Computed values

According to r2SCAN+rVV10, the band of the bend of OH bonded to Si (mixed with the motion of the slab's own bonds; Si-O stretch of OH bonded to Si; the 3rd highest in wavenumber of 4 such; one mode per cell) at the reacting site before the step O-H* + SiMe3(NMe2) → O-SiMe2(NMe2)* + CH4 on a-SiO2 surface at a coverage of 4.1 OH/nm² (cell area 1.5 nm²) (remark: one small patch, and a learned potential made the glass; less sure, as it couples to atoms that were held) has a share of the named motion in the band of 55 %.
According to r2SCAN+rVV10, the band of the rock of CH3 bonded to Si (mixed with the wag of SiH2 bonded to C and Si; the higher in wavenumber of 2 such; 2 modes per cell) at the reacting site after the step SiH3CH3(g) → SiH2CH3* + H* (at two bonded surface atoms (bare Si and bare Si)) on Si(110) covered with hydrogen except at the reacting site (cell area 1.3 nm²) (remark: the product may have lower forms) has a share of the named motion in the band of 59 %.